{"formula": "(Mg, Ta)-codoped w-AlN with Mg on 25% and Ta on 12.5% of cation sites", "case": "(0001) film, biaxial strain ε = +2%, one Al30Mg12Ta6N48 quasirandom cell, no domain walls", "xc": "r2SCAN+rVV10", "clamped-ion e33 [C/m²]": -0.33, "internal-strain contribution to the piezoelectric constant e33 [C/m²]": 3.13, "clamped-ion C33 [GPa]": 370}